Simulation summary

G₀W₀@r2SCAN (with r2SCAN's spin-orbit coupling added) gives CdIn2Se4 in I-42m, tetragonal a calculated least direct gap by G0W0 with spin-orbit coupling of 1.82 eV and a calculated excess of the least direct gap over the band gap by G0W0 with spin-orbit coupling of 0.00 eV.